BaAu$_{4}$As$_{2}$, film, in (100) orientation,, about 12 Å thick (on the ordered crystal's own axes) by BEEF-vdW -> E$_{vac}$ − E$_{F}$ 3.9 eV
CoNi$_{5}$ (P4/mmm), (110)-oriented surface, 6.9 Å film by r²SCAN -> E$_{vac}$ − E$_{F}$ 4.9 eV
CaMgZn$_{2}$Al (I$\bar{4}$m2), (100)-oriented surface, 6.3 Å film by LDA -> E$_{vac}$ − E$_{F}$ 3.6 eV
Sc2RuNi (Fm-3m), (110) surface, 6.7 Å film by HSE06 -> E$_{vac}$ − E$_{F}$ 4.0 eV
Ta$_{2}$Nb (P$\bar{3}$m1), (10$\bar{1}$0)-oriented surface, 12.0 Å film by PBEsol -> E$_{vac}$ − E$_{F}$ 3.9 eV
Sc3AgAl3Ge2 (P-62m), (10-10) surface, 17.5 Å film by HSE06 -> E$_{vac}$ − E$_{F}$ 3.2 eV
Ag$_{4}$Al$_{5}$ (P$\bar{1}$), (010)-oriented surface, 8.5 Å film by HSE06 -> E$_{vac}$ − E$_{F}$ 4.2 eV
Mg$_{3}$ZnAl (C2/m), (001)-oriented surface, 8.3 Å film by PBEsol -> E$_{vac}$ − E$_{F}$ 3.9 eV
Ta$_{2}$Nb$_{2}$CrN$_{5}$ (I4mm), (110)-oriented surface, 4.3 Å film by BEEF-vdW (remark: not the ground state) -> E$_{vac}$ − E$_{F}$ 3.5 eV
LaSb (lanthanum monoantimonide) (P4/mmm), (110)-oriented surface, 17.5 Å film by MGGAC (remark: doubtful) -> E$_{vac}$ − E$_{F}$ 3.4 eV
YNbAsO (P4/nmm), (100)-oriented surface, 3.9 Å film by PBEsol -> E$_{vac}$ − E$_{F}$ 4.3 eV
BaRh$_{2}$In$_{5}$, film, in (010) orientation,, about 8 Å thick (on the ordered crystal's own axes), with Mg for the outermost In by r²SCAN -> E$_{vac}$ − E$_{F}$ 3.3 eV